{"compound": "1T-NbSe2", "system": "+3.6% shear strain between [11-20] and [0001]", "method": "rVV10", "lowest ω_opt(Γ) (< 0 if imaginary) [cm⁻¹]": 139.5}
{"compound": "Pb2Fe2OS2F2", "space_group": "I4/mmm", "system": "at 2 GPa", "method": "PET-OMat-S (machine-learned potential)", "lowest ω_opt(Γ) (< 0 if imaginary) [cm⁻¹]": 43.04}
{"compound": "SrMgAuGa", "space_group": "R3m, #160", "method": "MACE-MPA-0 (machine-learned potential)", "lowest ω_opt(Γ) (< 0 if imaginary) [cm⁻¹]": 27.53}
{"compound": "ZrIn3", "space_group": "I4/mmm, #139", "system": "-1.2% biaxial strain in the (001) plane", "method": "DFT-r2SCAN", "lowest ω_opt(Γ) (< 0 if imaginary) [cm⁻¹]": 77.36}
{"compound": "SnCdTe2", "space_group": "P3m1, #156", "method": "rVV10", "lowest ω_opt(Γ) (< 0 if imaginary) [cm⁻¹]": 10.68}
{"compound": "ordered Hf0.25Zr0.5Ti0.25O2", "space_group": "Imm2, #44", "method": "DFT-r2SCAN", "lowest ω_opt(Γ) (< 0 if imaginary) [cm⁻¹]": 62.85, "orientation-averaged phonon thermal conductivity at 300 K [W/m-K]": 5.725, "Tr(κ_L)/3 at 300 K with zero isotopic mass variance [W/m-K]": 5.746}
{"compound": "ordered Ba0.25Sr0.5Ca0.25Se", "space_group": "P2/m, #10", "method": "DFT-r2SCAN", "lowest ω_opt(Γ) (< 0 if imaginary) [cm⁻¹]": 65.27, "orientation-averaged phonon thermal conductivity at 300 K [W/m-K]": 4.334, "Tr(κ_L)/3 at 300 K with zero isotopic mass variance [W/m-K]": 4.410}
{"compound": "Nb5Mo3", "space_group": "P4/mmm", "system": "at 3 GPa", "method": "DFT-HSE06", "lowest ω_opt(Γ) (< 0 if imaginary) [cm⁻¹]": 47.18}